Simulation summary

Formula	System	Theory	Remark	Bond length d(O-C) [Å]	Bond length d(O-Ti) [Å]	Height h above the top non-H atom of the adsorbate-free slab [Å]
pristine monoclinic HfO2(-111)	O atom (in C9H21O3Ti; bonded to C and Ti) of the adsorbed product of the step Ti(OiPr)4 → Ti(OiPr)3* + OiPr*, at a coverage of 0.76/nm²	r2SCAN+rVV10	the product may have lower forms	1.42	1.78	2.6